Computed values

| Compound | Symmetry | Method | Remark | Result |
|---|---|---|---|---|
| GaP3O9 | P2_1/c | r2SCAN | - | rms displacement of O along the a axis at 298 K 0.109 angstrom; √⟨u_b²⟩ of O at 298 K 0.107 angstrom; O c-axis RMS displacement at 298 K 0.106 angstrom |
| barytocalcite BaCa(CO3)2 | - | r2SCAN | - | rms displacement of C along the a axis at 298 K 0.088 angstrom; √⟨u_b²⟩ of C at 298 K 0.094 angstrom; C c-axis RMS displacement at 298 K 0.096 angstrom; rms displacement of O along the a axis at 298 K 0.112 angstrom; √⟨u_b²⟩ of O at 298 K 0.115 angstrom; O c-axis RMS displacement at 298 K 0.129 angstrom |
| CsGdMnSe3 | Cmcm | r2SCAN+rVV10 | - | rms displacement of Cs along the a axis at 298 K 0.138 angstrom; √⟨u_b²⟩ of Cs at 298 K 0.130 angstrom; Cs c-axis RMS displacement at 298 K 0.190 angstrom; rms displacement of Gd along the a axis at 298 K 0.089 angstrom; √⟨u_b²⟩ of Gd at 298 K 0.128 angstrom; Gd c-axis RMS displacement at 298 K 0.088 angstrom |
| Dy3BeCrS7 | P6_3 | r2SCAN | - | S c-axis RMS displacement at 298 K 0.082 angstrom; u_rms,⊥c(S, 298 K) 0.087 angstrom |
| BaBiSbO6 | P-31c | r2SCAN | - | Ba c-axis RMS displacement at 298 K 0.083 angstrom; u_rms,⊥c(Ba, 298 K) 0.108 angstrom; Bi c-axis RMS displacement at 298 K 0.091 angstrom; u_rms,⊥c(Bi, 298 K) 0.070 angstrom; Sb c-axis RMS displacement at 298 K 0.090 angstrom; u_rms,⊥c(Sb, 298 K) 0.070 angstrom |
| BaCe2O4 | Pnma | r2SCAN+U | - | rms displacement of Ba along the a axis at 298 K 0.089 angstrom; √⟨u_b²⟩ of Ba at 298 K 0.091 angstrom; Ba c-axis RMS displacement at 298 K 0.091 angstrom; rms displacement of Ce along the a axis at 298 K 0.079 angstrom; √⟨u_b²⟩ of Ce at 298 K 0.068 angstrom; Ce c-axis RMS displacement at 298 K 0.075 angstrom |
| Hf2ZrNi4Bi4 | I-42m | r2SCAN | - | Bi c-axis RMS displacement at 298 K 0.073 angstrom; u_rms,⊥c(Bi, 298 K) 0.074 angstrom |
| TbVO3 | Pnma | r2SCAN+U | - | rms displacement of O along the a axis at 298 K 0.071 angstrom; √⟨u_b²⟩ of O at 298 K 0.073 angstrom; O c-axis RMS displacement at 298 K 0.072 angstrom |
| Ag4P2S7 | C2/c | r2SCAN | - | rms displacement of Ag along the a axis at 298 K 0.178 angstrom; √⟨u_b²⟩ of Ag at 298 K 0.190 angstrom; Ag c-axis RMS displacement at 298 K 0.183 angstrom; rms displacement of P along the a axis at 298 K 0.106 angstrom; √⟨u_b²⟩ of P at 298 K 0.109 angstrom; P c-axis RMS displacement at 298 K 0.106 angstrom |
| KSmP2S6 | P2_1 | r2SCAN | - | rms displacement of K along the a axis at 298 K 0.165 angstrom; √⟨u_b²⟩ of K at 298 K 0.166 angstrom; K c-axis RMS displacement at 298 K 0.179 angstrom; rms displacement of Sm along the a axis at 298 K 0.109 angstrom; √⟨u_b²⟩ of Sm at 298 K 0.101 angstrom; Sm c-axis RMS displacement at 298 K 0.122 angstrom |
| β-CsBiS2 | P2_1/c | r2SCAN+rVV10 | - | rms displacement of S along the a axis at 298 K 0.200 angstrom; √⟨u_b²⟩ of S at 298 K 0.151 angstrom; S c-axis RMS displacement at 298 K 0.183 angstrom |
| KC3O5N4H | P-1 | r2SCAN | - | rms displacement of K along the a axis at 298 K 0.173 angstrom; √⟨u_b²⟩ of K at 298 K 0.153 angstrom; K c-axis RMS displacement at 298 K 0.175 angstrom; rms displacement of C along the a axis at 298 K 0.168 angstrom; √⟨u_b²⟩ of C at 298 K 0.154 angstrom; C c-axis RMS displacement at 298 K 0.168 angstrom |
| Sc2Ti4O9 | Cc | r2SCAN+U | - | rms displacement of O along the a axis at 298 K 0.072 angstrom; √⟨u_b²⟩ of O at 298 K 0.072 angstrom; O c-axis RMS displacement at 298 K 0.076 angstrom |
| TiVO3 | R-3 | r2SCAN+U | - | Ti c-axis RMS displacement at 298 K 0.063 angstrom; u_rms,⊥c(Ti, 298 K) 0.062 angstrom; V c-axis RMS displacement at 298 K 0.059 angstrom; u_rms,⊥c(V, 298 K) 0.062 angstrom; O c-axis RMS displacement at 298 K 0.072 angstrom; u_rms,⊥c(O, 298 K) 0.070 angstrom |
| NaCu2O2 | Pnma | r2SCAN | - | rms displacement of O along the a axis at 298 K 0.085 angstrom; √⟨u_b²⟩ of O at 298 K 0.081 angstrom; O c-axis RMS displacement at 298 K 0.100 angstrom |
| MgGa4O7 | C2/c | r2SCAN | - | rms displacement of Mg along the a axis at 298 K 0.085 angstrom; √⟨u_b²⟩ of Mg at 298 K 0.075 angstrom; Mg c-axis RMS displacement at 298 K 0.076 angstrom; rms displacement of Ga along the a axis at 298 K 0.077 angstrom; √⟨u_b²⟩ of Ga at 298 K 0.074 angstrom; Ga c-axis RMS displacement at 298 K 0.074 angstrom |
| ZnSiSb2 | I-42d | r2SCAN+rVV10 | - | Zn c-axis RMS displacement at 298 K 0.117 angstrom; u_rms,⊥c(Zn, 298 K) 0.116 angstrom; Si c-axis RMS displacement at 298 K 0.095 angstrom; u_rms,⊥c(Si, 298 K) 0.099 angstrom; Sb c-axis RMS displacement at 298 K 0.098 angstrom; u_rms,⊥c(Sb, 298 K) 0.098 angstrom |
| Zr5NiSb3 | P6_3/mcm | r2SCAN | - | Zr c-axis RMS displacement at 298 K 0.070 angstrom; u_rms,⊥c(Zr, 298 K) 0.071 angstrom; Ni c-axis RMS displacement at 298 K 0.099 angstrom; u_rms,⊥c(Ni, 298 K) 0.084 angstrom; Sb c-axis RMS displacement at 298 K 0.075 angstrom; u_rms,⊥c(Sb, 298 K) 0.068 angstrom |
| PN2H | P2_12_12_1 | r2SCAN | - | rms displacement of P along the a axis at 298 K 0.060 angstrom; √⟨u_b²⟩ of P at 298 K 0.062 angstrom; P c-axis RMS displacement at 298 K 0.061 angstrom; rms displacement of N along the a axis at 298 K 0.073 angstrom; √⟨u_b²⟩ of N at 298 K 0.078 angstrom; N c-axis RMS displacement at 298 K 0.084 angstrom |
| Hg2SnSe4 | I-4 | r2SCAN+rVV10 | - | Hg c-axis RMS displacement at 298 K 0.174 angstrom; u_rms,⊥c(Hg, 298 K) 0.158 angstrom; Sn c-axis RMS displacement at 298 K 0.117 angstrom; u_rms,⊥c(Sn, 298 K) 0.113 angstrom; Se c-axis RMS displacement at 298 K 0.125 angstrom; u_rms,⊥c(Se, 298 K) 0.125 angstrom |
| CaFeTeO6 | P312 | r2SCAN+U | Force constants that were fitted to randomly displaced supercells do give a clearly imaginary mode, which these waves may have missed | O c-axis RMS displacement at 298 K 0.092 angstrom; u_rms,⊥c(O, 298 K) 0.086 angstrom |
| Cu2MnGaSe4 | I-4 | r2SCAN | - | Se c-axis RMS displacement at 298 K 0.106 angstrom; u_rms,⊥c(Se, 298 K) 0.106 angstrom |
| LiMnVO4 | Cmcm | r2SCAN+U | - | rms displacement of Li along the a axis at 298 K 0.162 angstrom; √⟨u_b²⟩ of Li at 298 K 0.108 angstrom; Li c-axis RMS displacement at 298 K 0.105 angstrom; rms displacement of Mn along the a axis at 298 K 0.086 angstrom; √⟨u_b²⟩ of Mn at 298 K 0.081 angstrom; Mn c-axis RMS displacement at 298 K 0.079 angstrom |
| Mg2GeI6 | P-31m | r2SCAN+rVV10 | - | Mg c-axis RMS displacement at 298 K 0.168 angstrom; u_rms,⊥c(Mg, 298 K) 0.136 angstrom; Ge c-axis RMS displacement at 298 K 0.164 angstrom; u_rms,⊥c(Ge, 298 K) 0.128 angstrom; I c-axis RMS displacement at 298 K 0.143 angstrom; u_rms,⊥c(I, 298 K) 0.132 angstrom |
| YNiSi | Pnma | r2SCAN | - | rms displacement of Si along the a axis at 298 K 0.083 angstrom; √⟨u_b²⟩ of Si at 298 K 0.070 angstrom; Si c-axis RMS displacement at 298 K 0.077 angstrom |
| ZnFeSi2O6 | C2/c | r2SCAN+U | - | rms displacement of Si along the a axis at 298 K 0.067 angstrom; √⟨u_b²⟩ of Si at 298 K 0.073 angstrom; Si c-axis RMS displacement at 298 K 0.063 angstrom; rms displacement of O along the a axis at 298 K 0.086 angstrom; √⟨u_b²⟩ of O at 298 K 0.096 angstrom; O c-axis RMS displacement at 298 K 0.082 angstrom |
| SmTiO3 | Pnma | r2SCAN+U | - | rms displacement of O along the a axis at 298 K 0.079 angstrom; √⟨u_b²⟩ of O at 298 K 0.079 angstrom; O c-axis RMS displacement at 298 K 0.078 angstrom |
| SrZr(BO3)2 | R-3 | r2SCAN | - | Sr c-axis RMS displacement at 298 K 0.087 angstrom; u_rms,⊥c(Sr, 298 K) 0.099 angstrom; Zr c-axis RMS displacement at 298 K 0.080 angstrom; u_rms,⊥c(Zr, 298 K) 0.066 angstrom; B c-axis RMS displacement at 298 K 0.089 angstrom; u_rms,⊥c(B, 298 K) 0.075 angstrom |
| Cs2Hg3Se4 | Ibam | r2SCAN+rVV10 | - | rms displacement of Se along the a axis at 298 K 0.152 angstrom; √⟨u_b²⟩ of Se at 298 K 0.149 angstrom; Se c-axis RMS displacement at 298 K 0.149 angstrom |
| Hf3SnO8 | P2 | r2SCAN | - | rms displacement of O along the a axis at 298 K 0.075 angstrom; √⟨u_b²⟩ of O at 298 K 0.075 angstrom; O c-axis RMS displacement at 298 K 0.073 angstrom |
| PdP2O7 | P2_1/c | r2SCAN | - | rms displacement of Pd along the a axis at 298 K 0.062 angstrom; √⟨u_b²⟩ of Pd at 298 K 0.058 angstrom; Pd c-axis RMS displacement at 298 K 0.056 angstrom; rms displacement of P along the a axis at 298 K 0.065 angstrom; √⟨u_b²⟩ of P at 298 K 0.068 angstrom; P c-axis RMS displacement at 298 K 0.066 angstrom |
| La6NiGe2S14 | P3 | r2SCAN | - | La c-axis RMS displacement at 298 K 0.094 angstrom; u_rms,⊥c(La, 298 K) 0.086 angstrom; Ni c-axis RMS displacement at 298 K 0.119 angstrom; u_rms,⊥c(Ni, 298 K) 0.098 angstrom; Ge c-axis RMS displacement at 298 K 0.077 angstrom; u_rms,⊥c(Ge, 298 K) 0.091 angstrom |